* Li₇Be₄Mo₉Si₁₄N₃₆ [Cm]: r2SCAN+rVV10 formation energy -1.17 eV per atom
* CsPa₃O₂N₄ [C2/m]: r2SCAN+rVV10 formation energy -2.35 eV per atom
* Bi₂GaTiVO₉ [Cm]: r2SCAN+rVV10 formation energy -2.18 eV per atom
* Sc₂Zr₂GeSi₂Se [Cmcm]: DFT-r2SCAN formation energy -1.16 eV per atom
* Ni₁₀Ir₅OsTe₃₂ [C2]: DFT-r2SCAN formation energy -0.24 eV per atom
* hafnium molybdate (HfMo₂O₈) [P6₃/m]: DFT-r2SCAN formation energy -2.52 eV per atom
* LiHfW₃S₈ [P6₃/mmc]: DFT-r2SCAN formation energy -1.09 eV per atom
* CaTiV₂O₇ [Pnma]: r2SCAN+U formation energy -2.91 eV per atom
* Sr₁₀O(AsO₄)₆ [P6̄]: DFT-r2SCAN formation energy -2.53 eV per atom
* Ba₂₀OTe₁₉ [P1̄]: r2SCAN+rVV10 formation energy -2.12 eV per atom
* beta-lithium orthovanadate: r2SCAN+U formation energy -2.50 eV per atom
* Ca3VO4 [Pm-3m]: r2SCAN+U formation energy -2.94 eV per atom
* BaBe2Sb2 [P-3m1]: r2SCAN+rVV10 formation energy -0.41 eV per atom
* Al5GeSe4 [P-3m1]: DFT-r2SCAN formation energy -0.62 eV per atom
* CaTa₂Re₂Ru₄₅Os₆ [P6̄m2]: DFT-r2SCAN formation energy 0.00 eV per atom
* strontium pyroniobate (Sr₂Nb₂O₇) [Pnma], spin polarization neglected: DFT-r2SCAN formation energy -3.20 eV per atom